Calculated properties

Compound & Symmetry & Theory & Remark & ΔH$_f$ [eV/atom] \\
\hline
Re3N & P-6m2 & r2SCAN meta-GGA & - & -0.10 \\
YRuP & P$\bar{6}$2m, hexagonal & HSE06 hybrid DFT & doubtful: it includes the strain energy of another functional's geometry & -1.30 \\
Eu$_2$Cu$_2$SiGe & P$\bar{6}$m2, hexagonal & HSE06 hybrid DFT & doubtful: it relaxed to a cell whose proportions differ from the given one's by over 8% & -0.40 \\
HfCoNiSi3 & R3m & r²SCAN+rVV10 & doubtful: it includes the strain energy of another functional's geometry & -0.49 \\